PET-OMat-S (machine-learned potential) run on Mn3N2 (I4/mmm), +3% uniaxial strain along [001] (remark: not the ground state) finished: average volume per atom = 10 A^3/atom